Calculated properties

NiSi(010) (Pnma, b < a and b < c) with 3.5 F atoms per nm² adsorbed on the clean surface, 1.13 nm² slab cell; RPBE//r²SCAN+rVV10 (remark: the starting surface has a lower form); vacuum level relative to the Fermi level 5.29 eV; work function shift with respect to the unmodified surface 0.75 eV
pseudomorphic Os on Rh(111), 3 monolayers; r²SCAN+rVV10 (remark: the slab's magnetism may be an artefact); vacuum level relative to the Fermi level 5.47 eV; shortest interfacial bond length to substrate Rh 2.69 Å; average Bader charge of the first-layer atoms 0.02 e; absolute Hirshfeld spin moment per atom of the top layer 0.00 Bohr magnetons; εd − EF (top layer) -1.79 eV
one scandium atom on an unsupported, defect-free monolayer of 1H-NbS2, adsorption site, 48-atom periodic sheet; rev-vdW-DF2; WF, atom side 5.06 eV
layer of zirconium atoms adsorbed on the silicon-terminated (021) face of ZrSi2 (indexed with c < a < b), slab cell with a surface area of 0.92 nm²; rev-vdW-DF2 (remark: the surface itself rearranges; at best metastable in rev-vdW-DF2; may be far too high, as forms that rebuild the surface were set aside); electron work function at a surface coverage of 13.1 nm⁻² 3.67 eV; mean Bader charge per adsorbate at 13.1 per nm² 0.41 e
copper (111) surface, bare before adsorption, with 1.5 × 10¹⁴ S atoms/cm² adsorbed, 0.66 nm² slab cell; rev-vdW-DF2//r²SCAN+rVV10 (remark: r2SCAN+rVV10 missed its lab check on level shifts); vacuum level relative to the Fermi level 5.31 eV; work function shift with respect to the unmodified surface 0.25 eV
adsorbed CHC on the Co/Si-terminated (100) surface of CoSi, slab cell with a surface area of 1.17 nm²; rev-vdW-DF2; electron work function at a surface coverage of 0.9 nm⁻² 4.68 eV; mean Bader charge per adsorbate at 0.9 per nm² -0.98 e; electron work function at a surface coverage of 1.7 nm⁻² 4.72 eV; mean Bader charge per adsorbate at 1.7 per nm² -1.71 e; electron work function at a surface coverage of 2.6 nm⁻² 4.66 eV; mean Bader charge per adsorbate at 2.6 per nm² -1.19 e
fully strained (unrelaxed in-plane) epitaxial Ru layer on Ir(100), overlayer coverage Θ = 1 monolayer; r²SCAN+rVV10; vacuum level relative to the Fermi level 5.11 eV; shortest interfacial bond length to substrate Ir 2.61 Å; average Bader charge of the first-layer atoms 0.10 e; absolute Hirshfeld spin moment per atom of the top layer 0.49 Bohr magnetons; εd − EF (top layer) -1.49 eV
adlayer of atomic Si on Ru/Si-terminated CsCl-type RuSi(110), slab cell with a surface area of 0.97 nm²; rev-vdW-DF2 (remark: lies above a mixture of thinner and denser layers in rev-vdW-DF2); electron work function at a surface coverage of 4.1 nm⁻² 4.96 eV; mean Bader charge per adsorbate at 4.1 per nm² 0.21 e; electron work function at a surface coverage of 6.2 nm⁻² 4.94 eV; mean Bader charge per adsorbate at 6.2 per nm² 0.15 e; electron work function at a surface coverage of 8.2 nm⁻² 4.81 eV; mean Bader charge per adsorbate at 8.2 per nm² 0.12 e
fully strained (unrelaxed in-plane) epitaxial Ni layer on Au(100), 3 monolayers; r²SCAN+rVV10; vacuum level relative to the Fermi level 4.02 eV; shortest interfacial bond length to substrate Au 2.64 Å; average Bader charge of the first-layer atoms 0.16 e; absolute Hirshfeld spin moment per atom of the top layer 0.96 Bohr magnetons; εd − EF (top layer) -1.69 eV
fully strained (unrelaxed in-plane) epitaxial Nb layer on Pt(110), overlayer coverage Θ = 1 monolayer; r²SCAN+rVV10 (remark: the program warned about an electronic state; the slab's magnetism may be an artefact); vacuum level relative to the Fermi level 3.74 eV; shortest interfacial bond length to substrate Pt 2.64 Å; average Bader charge of the first-layer atoms 1.05 e; absolute Hirshfeld spin moment per atom of the top layer 0.72 Bohr magnetons; εd − EF (top layer) 0.11 eV
SiH-covered Si-terminated C54-TiSi2(111), slab cell with a surface area of 1.36 nm²; rev-vdW-DF2 (remark: the surface itself rearranges); electron work function at a surface coverage of 13.2 nm⁻² 4.41 eV; mean Bader charge per adsorbate at 13.2 per nm² -0.10 e
an adlayer of CO on Rh(111), 1.01 nm² cell; rev-vdW-DF2 (remark: lies above a mixture of thinner and denser layers in rev-vdW-DF2); electron work function at a surface coverage of 13.9 nm⁻² 7.06 eV; mean Bader charge per adsorbate at 13.9 per nm² -0.15 e
fully strained (unrelaxed in-plane) epitaxial V layer on Al(110), 3 monolayers; r²SCAN+rVV10; vacuum level relative to the Fermi level 4.02 eV; shortest interfacial bond length to substrate Al 2.69 Å; absolute Hirshfeld spin moment per atom of the top layer 2.19 Bohr magnetons; εd − EF (top layer) 0.81 eV
fully strained (unrelaxed in-plane) epitaxial Pd layer on Rh(111), 2 monolayers; r²SCAN+rVV10 (remark: the slab's magnetism may be an artefact); vacuum level relative to the Fermi level 5.35 eV; shortest interfacial bond length to substrate Rh 2.73 Å; average Bader charge of the first-layer atoms 0.00 e; absolute Hirshfeld spin moment per atom of the top layer 0.03 Bohr magnetons; εd − EF (top layer) -2.01 eV
pseudomorphic Mg on bare ZrN(100), 3 monolayers; r²SCAN+rVV10; vacuum level relative to the Fermi level 3.66 eV; shortest interfacial bond length to substrate N 2.20 Å; absolute Hirshfeld spin moment per atom of the top layer 0.00 Bohr magnetons
an adlayer of RuCp on Ru(0001), 1.02 nm² cell; rev-vdW-DF2; electron work function at a surface coverage of 3.9 nm⁻² 3.62 eV; mean Bader charge per adsorbate at 3.9 per nm² -0.01 e